Computed values

r2SCAN predicts that tetragonal BaB$_{2}$C$_{2}$ [I4/mcm] has an effective mass of holes in the a–b plane of 0.71 mₑ and a hole effective mass along c of 0.69 mₑ. r2SCAN gives hexagonal MgCN$_{2}$ [P6$_{3}$/mmc] an effective mass of holes in the a–b plane of 2.6 mₑ and a hole effective mass along c of 1.3 mₑ.